Formula	Symmetry	Case	Functional	Theoretical maximum gap around the Fermi energy [eV]	Theoretical energy gap between occupied and unoccupied states [eV]	observed
wurtzite BN	-	point defect C$_{\mathrm{N}}$, 1 in 18	PBE+D3	4.752	0.000	undoped BN (hexagonal, P63/mmc): band gap 6.4 eV (approximate)
Mg$_{3}$P$_{2}$	P$\bar{3}$m1	-	HSE06	1.810	1.810	Mg3P2 (Ia-3): band gap 1.6 eV (approximate value)